Computed values

Calculations on Eu-151 Mossbauer data on rhombohedral Sr$_2$EuV$_2$O$_8$ in R$\bar{3}$m with DFT-r2SCAN yield a Eu isomer shift relative to EuF$_3$ of -13.1 mm/s, a Eu quadrupole coupling constant of -32.05 mm/s, a principal EFG component V$_{zz}$ at the Eu site of -25.5 ×10²¹ V/m² and a η of the EFG at Eu of 0.00. With DFT-r2SCAN, we obtain for tetragonal Hf$_4$ZnGa$_{10}$Al in P4mm an ε$_2$ at 0.5 eV excluding the intraband (Drude) term of 29, an ε$_2$ at 0.75 eV excluding the intraband (Drude) term of 26, an ε$_2$ at 1 eV excluding the intraband (Drude) term of 29, an ε$_2$ at 1.25 eV excluding the intraband (Drude) term of 31, an ε$_2$ at 1.5 eV excluding the intraband (Drude) term of 30 and an ε$_2$ at 2 eV excluding the intraband (Drude) term of 34. With DFT-r2SCAN, we obtain for hexagonal Zr$_2$CAs in P6$_3$/mmc a real part of the relative permittivity at 633 nm of 7.9 and an Im(ε) at 633 nm of 14. With DFT-r2SCAN, we obtain for cubic SrPtSi in P2$_1$3 a bulk elastic modulus of 88 GPa. Calculations on cubic YMnNi$_4$ in F$\bar{4}$3m with DFT-r2SCAN yield a bulk elastic modulus of 147 GPa. With DFT-r2SCAN, we obtain for tetragonal Sr$_2$InO$_3$F in P4/nmm a bulk elastic modulus of 101 GPa. Calculations on V2OF5 in P1 with r2SCAN+U yield an elastic stiffness constant C$_{11}$ of 71.1 GPa, an elastic stiffness constant C$_{12}$ of -26.6 GPa, an elastic stiffness constant C$_{13}$ of 22.5 GPa, an elastic stiffness constant C$_{22}$ of 73.4 GPa, an elastic stiffness constant C$_{23}$ of 30.9 GPa and an elastic stiffness constant C$_{33}$ of 118 GPa. Calculations on monoclinic RbBiMgSe$_3$ in P2$_1$/m with r2SCAN+rVV10 yield an absolute value of eQV_zz/h at the bismuth nucleus of 131 MHz, a highest nuclear quadrupole resonance frequency of bismuth of 21.8 MHz, a principal EFG component V$_{zz}$ at the Mg site of 0.71 ×10²¹ V/m², a η of the EFG at Mg of 0.43, an absolute value of eQV_zz/h at the magnesium nucleus of 3.42 MHz and a highest nuclear quadrupole resonance frequency of magnesium of 0.991 MHz. With r2SCAN+U+rVV10, we obtain for monoclinic RbCuPuBr$_6$ in C2/c a mean atomic volume of 34.9 Å^3/atom. With DFT-r2SCAN, we obtain for orthorhombic YAl$_4$ in Imma a real part of the relative permittivity at 633 nm of -8.4 and an Im(ε) at 633 nm of 39. Calculations on Ru2Zn6Ga in C2/m with DFT-r2SCAN yield an unscreened plasma frequency of 3.03 eV, an rms Fermi velocity ⟨v_F²⟩^(1/2) of 4.21 ×10⁵ m/s, a ρ$_{0λ}$ product of 24.6 ×10⁻¹⁶ Ω m², a plasma frequency along the direction where it is lowest of 2.06 eV, a largest intraband plasma frequency of 3.76 eV and a figure of merit ρλ along the optimal transport axis of 17.4 ×10⁻¹⁶ Ω m². With DFT-r2SCAN, we obtain for orthorhombic Mo$_2$C an electron occupation of the 4d subshell per molybdenum atom of 5.1, a mean energy of the filled molybdenum 4d states measured from the Fermi level of -3.42 eV, an electron occupation of the 2p subshell per carbon atom of 3.2 and a mean energy of the filled carbon 2p states measured from the Fermi level of -5.48 eV.